Computed values

Calculations on Sn$_3$PbS$_4$ (space group Pm) with r2SCAN+rVV10 yield a shortest Sn–S bond length of 2.55 Å and a shortest Pb–S bond length of 2.76 Å. Calculations on V$_3$LaBa$_2$O$_{11}$ (space group P2$_1$/c) with r²SCAN yield a shortest V–O bond length of 1.67 Å, a shortest La–O bond length of 2.39 Å and a shortest Ba–O bond length of 2.72 Å. With r²SCAN, we obtain for Pt$_2$RhGe$_3$ (space group R$\bar{3}$c) a shortest Pt–Ge bond length of 2.55 Å and a shortest Rh–Ge bond length of 2.55 Å. With r2SCAN+rVV10, we obtain for Tl3NdTm2Se6 (space group C2/m) a shortest Tm–Se bond length of 2.83 Å, a shortest Nd–Se bond length of 2.94 Å and a shortest Tl–Se bond length of 3.24 Å. With r²SCAN, we obtain for VCr5Mn6 (space group Cmmm) a shortest Cr–Mn bond length of 2.62 Å and a shortest V–Mn bond length of 2.62 Å. Calculations on Cd$_4$CsSb$_3$ (space group P4/mmm) with r2SCAN+rVV10 yield a shortest Cd–Sb bond length of 2.87 Å and a shortest Cs–Sb bond length of 3.99 Å. Calculations on TiLaSi$_2$O$_7$ (space group C2) with r2SCAN+U yield a shortest Si–O bond length of 1.61 Å, a shortest Ti–O bond length of 1.97 Å and a shortest La–O bond length of 2.35 Å. Calculations on KRbSeO$_3$ (space group P$\bar{3}$m1) with r²SCAN yield a shortest Se–O bond length of 1.70 Å, a shortest K–O bond length of 2.64 Å and a shortest Rb–O bond length of 3.16 Å. Calculations on C$_{13}$H$_{13}$F$_3$N$_2$O$_4$S (space group P$\bar{1}$) with r2SCAN+rVV10 yield a shortest C–H bond length of 1.08 Å, a shortest C–O bond length of 1.22 Å, a shortest C–F bond length of 1.34 Å, a shortest C–N bond length of 1.35 Å, a minimum C–C interatomic distance of 1.37 Å and a shortest O–S bond length of 1.45 Å. Calculations on CaAg2RuF8 (space group P2/m) with r²SCAN yield a shortest Ru–F bond length of 1.89 Å, a shortest Ca–F bond length of 2.21 Å and a shortest Ag–F bond length of 2.33 Å. With r2SCAN+rVV10, we obtain for CaSb$_2$S$_4$ (space group C2) a shortest Sb–S bond length of 2.42 Å and a shortest Ca–S bond length of 2.82 Å. With r²SCAN, we obtain for Sr2Ti4O9F2 (space group C2/m) a shortest Ti–O bond length of 1.76 Å, a shortest Ti–F bond length of 2.29 Å and a shortest Sr–F bond length of 2.47 Å. Calculations on Al$_4$Ag$_2$Sc$_3$ (space group C2/m) with r²SCAN yield a shortest Ag–Al bond length of 2.58 Å and a shortest Sc–Al bond length of 2.98 Å. Calculations on Pt$_2$Ni$_2$Ti$_3$As$_4$ (space group Pm) with r²SCAN yield a shortest Ni–As bond length of 2.31 Å, a shortest Pt–As bond length of 2.42 Å and a shortest Ti–As bond length of 2.49 Å. With r²SCAN, we obtain for SrGe$_3$ (space group I4/mmm) a minimum Ge–Ge interatomic distance of 2.51 Å and a shortest Sr–Ge bond length of 3.28 Å. Calculations on ordered Mg$_{1.5}$Zn$_{1.5}$Al$_4$ (space group Immm) with r²SCAN yield a minimum Al–Al interatomic distance of 2.62 Å, a shortest Zn–Al bond length of 2.64 Å, a minimum Zn–Zn interatomic distance of 2.66 Å, a shortest Mg–Al bond length of 2.92 Å and a shortest Mg–Zn bond length of 2.96 Å.